Computed values

Crystal, Method, Remark, "Reaction energy E_rxn, non-interacting separate adsorbates [eV]"
cyclo[CCCH(O)CHCHCH](ads) → CCHCHCHCH(C)O(ads) on Ru(101̄1), RPBE//rev-vdW-DF2, not checked against measurements, -0.33
the reaction BO* → B* + O* on Mo(110), RPBE//rev-vdW-DF2, not checked against measurements, -0.19